Calculated properties

HISS predicts that NbMoN (P4/nmm) has a theoretical VBM–CBM gap of 0.00 eV.
r²SCAN gives a neutral Mo vacancy (site 1 of 4) in TaMo3 (P4/mmm) (32-atom cell) a mean outward relaxation of the nearest neighbours around the defect of -0.036 angstrom and a displacement d_max of the most displaced host atom of 0.036 angstrom.
PBEsol predicts that B_C (next to 3 Hf and 3 Ti) in Hf3TiC2S2 (P3m1) (1/8 substitution) has an electronic DOS in a window of about ±0.4 eV centered on the Fermi energy of 0.218 states/eV per atom.
r²SCAN gives a (100)-oriented surface of MnCo (Pmma) (5.8 Å slab) (remark: doubtful) a work function φ of 4.56 eV.
r²SCAN gives Ir_Rh (next to 4 Mg and 4 Y) in MgY2Rh3 (P-3m1) (1/18 substitution) an electronic DOS in a window of about ±0.4 eV centered on the Fermi energy of 0.340 states/eV per atom.
PBEsol predicts that RbLi2F3 (I4/mmm) has an ε_s of 8.1.
r²SCAN predicts that a (100)-oriented surface of BaZrN2 (P4/nmm) (6.2 Å slab) has an E_vac − E_CBM of 1.29 eV.
AM05 gives Cd_Cu in BaLaCuS3 (Pnma) (1/8 substitution) (remark: doubtful: it includes the strain energy of another functional's geometry) a substitutional energy of 0.87 eV.